Calculated properties

diamond-cubic Ge (Fd-3m), P on Ge's site next to a vacancy of Ge, at the measured lattice, charge 0, spin 1/2, about Cs symmetry, nucleus: Ge with 4 Ge at 2.44 to 2.47 Å, 4.18 Å from the atom with the most spin, mean of 2 alike by PBEsol on HSE06 geometries (remark: probably depends on the cell's size; sensitive to the k-mesh; rough, as it's sensitive to the k-mesh; the isotropic part lacks core polarization) -> isotropic ⁷³Ge hyperfine constant -6.59 MHz, anisotropic ⁷³Ge hyperfine coupling constant b (A∥ = a + 2b) -1.95 MHz